zirconium disulphide [I41/amd] | HSE06 | computed band-gap energy: 1.10 eV; vs measured: ZrS2 (P-3m1): band gap 1.82 eV